First-principles data

r2SCAN on HSE06 geometries predicts that Au$_{Al}$ in AlN (charge +2, spin 1, about C3v symmetry, nucleus: N with 4 Al at 1.87 to 1.90 Å, 2.91 Å from the atom with the most spin, mean of 6 alike) has a ¹⁴N nuclear quadrupole coupling constant of 0.13 MHz and an integrated spin magnetization in the atom's Voronoi volume of 0.042 electrons. r2SCAN on HSE06 geometries predicts that the (N$_{O}$ + V$_{In}$) complex in InGaZnO$_{4}$ (space group P2/m) (Ga and Zn ordered in rows, charge -1, spin 1/2, on the In site with 6 O at a mean 2.19 Å and the O site with 1 Ga and 3 In at a mean 2.15 Å, about C1 symmetry, nucleus: N with 1 O at 1.35 Å, 1 Ga at 2.00 Å and 1 In at 2.23 Å, part of the defect and with the most spin) (remark: this charge is never the stable one; the sign means little, as η is near 1) has a ¹⁴N nuclear quadrupole coupling constant of -4.73 MHz. r2SCAN on HSE06 geometries predicts that the (O$_{N}$ + O$_{N}$) complex in hexagonal BN (at the measured lattice, charge +1, spin 1/2, about Cs symmetry, nucleus: N with 3 B at 1.42 to 1.46 Å, 2.89 Å from the atom with the most spin, mean of 2 alike) has a ¹⁴N nuclear quadrupole coupling constant of 0.29 MHz and an integrated spin magnetization in the atom's Voronoi volume of 0.002 electrons. r2SCAN on HSE06 geometries predicts that interstitial Pt in wurtzite GaN (space group P63mc) (charge +3, spin 1/2, about C1 symmetry, nucleus: N with 4 Ga at 1.96 to 2.03 Å and 1 Pt at 2.39 Å, 2.39 Å from the atom with the most spin) (remark: this charge is never the stable one; the sign means little, as η is near 1) has a ¹⁴N nuclear quadrupole coupling constant of 1.25 MHz.